With r²SCAN, we obtain for a Ga atom (neighbours O at 1.82, 1.83, 1.83 and 1.90 Å; nearest metal Zn at 2.97 Å; 4.44 Å from the defect) at an O vacancy (charge +1; the missing O was bonded to 1 In and 3 Zn; nearest metals In at 1.6 Å, Zn at 1.9 Å, Zn at 2.3 Å, Zn at 2.4 Å and Ga at 3.6 Å) in melt-quenched amorphous InGaZnO4 (quench rate 270 K/ps) (remark: not checked against measurements; a learned potential made the glass; this method's Ga and In couplings were 30 to 70% too small in two measured radicals; the isotropic part lacks core polarization; this form is never the stable one in HSE06) an isotropic hyperfine coupling a_iso of gallium-69 of 66.9 MHz, a smallest-magnitude principal value of the ⁶⁹Ga hyperfine tensor of 61.9 MHz, a ⁶⁹Ga hyperfine principal value (intermediate in magnitude) of 62.1 MHz and a principal value of A(⁶⁹Ga) with the largest magnitude of 76.7 MHz. With HSE06 on r2SCAN geometries, we obtain for a Ga atom (neighbours O at 1.84, 1.85 and 1.91 Å; nearest metal Zn at 2.71 Å; 1.87 Å from the defect) with the most spin in its sphere at an O vacancy (charge +1; the missing O was bonded to 2 In and 1 Ga; nearest metals Ga at 1.9 Å, In at 2.2 Å, In at 2.3 Å, Zn at 2.9 Å and In at 3.7 Å) in a-InGaZnO (In:Ga:Zn = 1:2:1) (remark: not checked against measurements; a learned potential made the glass; this method's Ga and In couplings were 30 to 70% too small in two measured radicals; the isotropic part lacks core polarization; this form is never the stable one in HSE06) an isotropic hyperfine coupling a_iso of gallium-69 of 1621 MHz, a smallest-magnitude principal value of the ⁶⁹Ga hyperfine tensor of 1560 MHz, a ⁶⁹Ga hyperfine principal value (intermediate in magnitude) of 1563 MHz and a principal value of A(⁶⁹Ga) with the largest magnitude of 1738 MHz. Calculations on a Ga atom (neighbours O at 1.86, 1.92, 1.92 and 1.94 Å; nearest metal Ga at 2.83 Å; 2.12 Å from the defect) at an O vacancy (charge +1; the missing O was bonded to 3 Ga and 1 Zn; nearest metals Ga at 1.7 Å, Ga at 2.1 Å, Ga at 2.1 Å, Zn at 2.7 Å and Ga at 3.5 Å) in amorphous Ga-Zn-O with Ga:Zn = 5:1 with LAK on r2SCAN geometries (remark: not checked against measurements; a learned potential made the glass; the isotropic part lacks core polarization; this form is never the stable one in HSE06) yield an isotropic hyperfine coupling a_iso of gallium-69 of 176 MHz, a smallest-magnitude principal value of the ⁶⁹Ga hyperfine tensor of 144 MHz, a ⁶⁹Ga hyperfine principal value (intermediate in magnitude) of 147 MHz and a principal value of A(⁶⁹Ga) with the largest magnitude of 236 MHz. Calculations on a Ga atom (neighbours O at 1.87, 1.92, 1.92 and 1.92 Å; nearest metal Ga at 2.77 Å; 1.81 Å from the defect) at an O vacancy (charge +1; the missing O was bonded to 3 Ga; nearest metals Ga at 1.5 Å, Ga at 1.8 Å, Ga at 2.3 Å, Ga at 3.2 Å and Ga at 3.3 Å) in amorphous Ga2O3 with r²SCAN (remark: not checked against measurements; a learned potential made the glass; this method's Ga and In couplings were 30 to 70% too small in two measured radicals; the isotropic part lacks core polarization; this form is never the stable one in HSE06) yield an isotropic hyperfine coupling a_iso of gallium-69 of 758 MHz, a smallest-magnitude principal value of the ⁶⁹Ga hyperfine tensor of 707 MHz, a ⁶⁹Ga hyperfine principal value (intermediate in magnitude) of 711 MHz and a principal value of A(⁶⁹Ga) with the largest magnitude of 855 MHz.